Calculated properties

Q: What does rev-vdW-DF2 give for a bilayer of GaSe-type Ga2SeTe (Se-Ga-Ga-Te from the bottom) on ZrSe2 sliding from AbC AccA to AbC BaaB stacking (stacking notation starts at the bottom, capitals mark anions, common in-plane lattice imposed on the layers) (remark: not checked against measurements; rough, as the gap is nearly or fully closed; sensitive to the choice of valence shells)?
A: The interlayer binding energy (in AbC AccA stacking) is 17.30 meV/Å², the sliding barrier (out of AbC AccA stacking) is 21.97 meV per unit cell, the sliding barrier per area (out of AbC AccA stacking) is 1.707 meV/Å², the sliding barrier (out of AbC BaaB stacking) is 8.55 meV per unit cell and the peak interlayer shear stress (out of AbC AccA stacking) is 339 MPa.

Task: estimate the optB86b-vdW result for a vertical heterostructure of one MoS₂ monolayer on one polar α-In₂Se₃-type Al₂Se₃ monolayer (2×2/√3×√3 stacking, 30° rotation, mismatch taken up by the polar layer, its sixfold-coordinated side facing MoS₂ and its dipole pointing away) (remark: not checked against measurements; sensitive to the choice of valence shells).
Answer: interlayer binding energy 19.48 meV/Å² and interlayer spacing between the facing atomic planes 3.390 Å

Q: What does optB86b-vdW give for ZrSSe over HfSe₂ (S, Zr and Se planes from the bottom up) under AbC AbC-to-AbC BcA sliding (stacking notation starts at the bottom, capitals mark anions, common in-plane lattice imposed on the layers) (remark: not checked against measurements; sensitive to the choice of valence shells)?
A: The interlayer binding energy (in AbC AbC stacking) is 22.26 meV/Å², the sliding barrier (out of AbC AbC stacking) is 32.35 meV per unit cell, the sliding barrier per area (out of AbC AbC stacking) is 2.702 meV/Å², the sliding barrier (out of AbC BcA stacking) is 2.72 meV per unit cell and the peak interlayer shear stress (out of AbC AbC stacking) is 484 MPa.

Q: What does optB86b-vdW give for a 4-layer stack of WSe2 in AbA BcB CaC AcA stacking (sites lettered from the bottom, anions in capitals) (remark: not checked against measurements; sensitive to the choice of valence shells)?
A: The interlayer binding energy (per interface) is 25.00 meV/Å².

Q: What does rev-vdW-DF2 give for AbbA–BccB–CbbC-stacked 3L GaSe (stacking order: bottom → top, anions: uppercase) (remark: not checked against measurements; sensitive to the choice of valence shells)?
A: The interlayer binding energy (per interface) is 15.55 meV/Å².

Q: What does DFT-LDA give for a bilayer of PtSSe (Se-Pt-S from the bottom) on H-MoTe2 sliding from AbA BcA to AbA CaB stacking (stacking notation starts at the bottom, capitals mark anions, common in-plane lattice imposed on the layers) (remark: not checked against measurements; the LDA lacks long-range dispersion)?
A: The interlayer binding energy (in AbA BcA stacking) is 13.89 meV/Å².

Q: What does optB86b-vdW give for a parallel bilayer of CdI2-type ZnBr2 on SnSe2 sliding from AbC AbC to AbC BcA stacking (stacking notation starts at the bottom, capitals mark anions, common in-plane lattice imposed on the layers) (remark: not checked against measurements; sensitive to the choice of valence shells)?
A: The interlayer binding energy (in AbC AbC stacking) is 17.85 meV/Å², the sliding barrier (out of AbC AbC stacking) is 17.42 meV per unit cell, the sliding barrier per area (out of AbC AbC stacking) is 1.400 meV/Å², the sliding barrier (out of AbC BcA stacking) is 9.02 meV per unit cell and the peak interlayer shear stress (out of AbC AbC stacking) is 289 MPa.